Calculations on rutile TiO2 with 1 Zr for Ti in 8 formula units ((101) film clamped to the lattice of MoO2, space group P1, the ideal rutile cell's axes) with LDA (remark: not checked against measurements; for one orientation of the dopants) yield a lattice parameter a of 4.595 Å, a lattice parameter b of 4.814 Å, a c lattice parameter of 2.937 Å, a volume per formula unit of 32.45 Å³ and a maximum angular distortion of the unit cell from 90° of 2.2 degrees.

With HSE06 on r²SCAN geometries, we obtain for a Ga atom (bonded to 4 O at 1.85 to 1.87 Å) in In-Ga-O in the amorphous phase (In:Ga at. ratio 1:5) (pristine structure from quench run 1) (remark: such values missed their lab check; a learned potential made the glass) a ⁷¹Ga quadrupole coupling C_Q (eQV_zz/h) of -13.0 MHz.

Calculations on MoF6 adsorbed on β-Si3N4(0001) with 6.0 OH and 6.0 NH per nm² (coverage 0.67 per nm², intact) with RPA+rSE@PBEsol//r²SCAN+rVV10 (remark: not checked against measurements; the surface is metastable, as it has a lower form; a bond of the surface opens) yield an adsorption energy E_ads (negative = exothermic) of -0.39 eV.

With RPBE//r²SCAN+rVV10, we obtain for the reaction Al(CH3)3(g) → Al(CH3)2* + CH3* (dissociative adsorption; Al(CH3)2 goes to the P atom and CH3 to the In atom) at the two atoms of one dimer (bare In and bare P) on clean InP(001)-2×4 with mixed dimers (2.77 nm² cell) (remark: not checked against measurements) an E_ads before reaction (negative = bound) of -0.36 eV and a reaction energy with the separated reactants as the zero of energy, to the product of -0.41 eV.

With B2GP-PLYP-D3(BJ)//ωB97X-D3(BJ), we obtain for the gas-phase dissociative electron attachment e⁻ + ZnMe(SH) → ZnMe⁻ + SH (remark: not checked against measurements) a 0 K thermochemical threshold energy of 2.88 eV.

With harmonic transition-state theory on RPBE//rev-vdW-DF2, we obtain for the reaction Ru(tmm)(CO)3* → Ru(CO)3* + tmm* on Ru(0001) precovered with 3.1 tmm per nm² (1.59 nm² cell, tmm: trimethylenemethane) (remark: only an estimate, as no saddle converged; may be too fast, as any rise to the separated fragments isn't counted) a log10(reaction probability per collision from the gas) at 300 °C, site blocking by the layer ignored of -60.8.

With r²SCAN, we obtain for a Ga atom (bonded to 4 O; 3.93 Å from the defect) (the higher in shift of 2 such) at an O vacancy holding one H (charge +1; as H on metal; the missing O was bonded to 3 In and 1 Ga; nearest metals Ga at 2.1 Å, In at 2.2 Å, In at 2.3 Å, In at 2.6 Å and Zn at 3.6 Å) in amorphous InGaZnO_x (In/Ga/Zn molar ratio 3/2/1) (remark: not checked against measurements; a learned potential made the glass; without the cell's charged background, about 0.2 eV higher per unit of positive charge; with the core hole its sign may differ) a ΔEB(Ga 1s, initial state) with respect to the pristine-film Ga average of 0.19 eV and an initial-state Ga 1s core-level binding energy shift relative to the same atom in the defect-free structure of 0.13 eV.

Calculations on Ti(cyclo[CCHCHCHCHCH])(C6H6) adsorbed on Si-terminated C49-TiSi2(021) (axes a < c < b) with optB88-vdW//rev-vdW-DF2 (remark: the same calculation in rev-vdW-DF2 missed its lab check) yield an energy of formation from Ti(s), CH₄(g) and H₂(g) of 10.55 eV.

Calculations on magnesium at an interstitial site in bixbyite indium oxide in Ia3̄ (defect charge of +2) with HSE06 yield a shortest Mg–O distance around Mg (×3) of 2.09 Å, a Mg–O bond-stretching stiffness for each of the 3 O atoms closest to Mg of 1.7 eV/Å², a distance from Mg to each of its 4th through 6th closest O neighbors of 2.23 Å, a k_stretch(Mg–O) for the 4th–6th nearest O of -0.7 eV/Å², a shortest Mg–In interatomic distance of 2.63 Å and a spring constant for stretching between magnesium and the closest indium atom of 6.1 eV/Å².

Calculations on the gas-phase dissociation InMe2(Me-amd)⁺ → InMe2 + Me-amd⁺ (rearranged) (Me-amd: N,N'-dimethylacetamidinato) with ωB97M-V//ωB97X-D3(BJ) (remark: not checked against measurements) yield a ΔE of dissociation at 0 K of 4.66 eV.

Calculations on gaseous HfCpH2⁺ (singlet, cation of: (cyclopentadienyl)dihydridohafnium) with ωB97X-D3(BJ) yield a zero point energy (ZPE) of 2.661 eV.

Calculations on a single H atom inserted into amorphous W₂N (single cell, highest saddle point on the lowest-barrier percolation path, W neighbors at 1.77, 1.83 and 1.86 Å) with r²SCAN (remark: a learned potential made the glass) yield an imaginary vibrational frequency of H in the fixed host (lowest of three modes) of 636 cm⁻¹, a frequency of the second-lowest of the three hydrogen vibrational modes with the host held fixed of 1365 cm⁻¹ and a H vibrational frequency (frozen host, highest of three modes) of 1804 cm⁻¹.

Calculations on an adlayer of dmap on Ni/Si-terminated NiSi(111) (1.16 nm² cell, dmap: 1-dimethylamino-2-propoxide) with optB88-vdW//rev-vdW-DF2 (remark: not checked against measurements) yield an E_form per adsorbate (average), coverage 0.9 nm⁻², gas-phase references CH₄, H₂O, NH₃ and H₂ of 2.22 eV, an E_form per adsorbate (average), coverage 1.7 nm⁻², gas-phase references CH₄, H₂O, NH₃ and H₂ of 2.32 eV, an E_form per adsorbate (average), coverage 2.6 nm⁻², gas-phase references CH₄, H₂O, NH₃ and H₂ of 2.49 eV, an E_form per adsorbate (average), coverage 3.5 nm⁻², gas-phase references CH₄, H₂O, NH₃ and H₂ of 2.78 eV and an E_form per adsorbate (average), coverage 4.3 nm⁻², gas-phase references CH₄, H₂O, NH₃ and H₂ of 3.18 eV.

With BEEF-vdW on rescaled rev-vdW-DF2 geometries, we obtain for the P_Ni defect at a site 4.0 Å under the (111) surface of ferromagnetically ordered Ni (remark: the same calculation in rev-vdW-DF2 missed its lab check on pure metals) an energy to replace one nickel atom with phosphorus, referred to gaseous PH₃ less 3/2 H₂ and to ferromagnetic solid nickel of -1.01 eV.

With RPBE//rev-vdW-DF2, we obtain for the CoHCl + H → CoCl + H₂ reaction with all species adsorbed on Al/Co-terminated CoAl(110) (remark: this method puts whole depositions too far uphill; the program warned about an electronic state) a reaction energy at infinite separation of the adsorbed species of 0.86 eV.

Calculations on hexagonal Al₀.₆₇Sc₀.₃₃N (layered, basal planes fixed flat) with 6.25% Be cation-site occupancy and a compensating N-site vacancy fraction of 2.08% (fully relaxed, single Al₂₉Sc₁₆Be₃N₄₇ SQS) with r²SCAN+rVV10 (remark: not checked against measurements) yield a lattice parameter a of 3.414 Å and a c-axis lattice constant of 4.290 Å.